Simulation summary

formula	symmetry	case	functional	remark	result	experimental value
tetragonal SnTi2Sr3O9	P4/mmm	-	DFT (r2SCAN)	-	unit cell dimension a 3.972 Å; c 11.88 Å; crystallographic density Dx 5.507 g/cm3; mean NN distance 2.125 Å	-
hexagonal SiSn	P6_3mc	-	DFT (r2SCAN)	doubtful: it includes the strain energy of another functional's geometry	total energy with respect to the Cm structure 24.13 meV per atom	-
monoclinic GaInO3	-	-	HSE06@PBE	-	calculated Eg^dir 3.094 eV	band gap = 3.3 eV (β-Ga2O3 type, approximate)
triclinic HfGeZr2O8	P1	[100] axis strained uniaxially by +1.5%	PET-MAD-S 1.6 (machine-learned potential)	-	average volume per atom 11.3 A^3/atom	-
2H-CaGe2	-	-	DFT-PBEsol	-	bulk modulus 55 GPa	-
cubic CrTl2LiF6	Fm-3m	-	PBE+U	-	largest single-site spin moment (m_max) 2.910 Bohr magnetons	-
brucite-type H2CoO2	-	-1.5% equibiaxial strain in (0001)	r²SCAN+rVV10	-	magnetization M 0.60 μB/atom	-
PbZnO2	P4mm	+1.2% uniaxial strain along [110]	DFT (LDA)	doubtful: it includes the strain energy of another functional's geometry	strain energy 6.184 meV per atom	-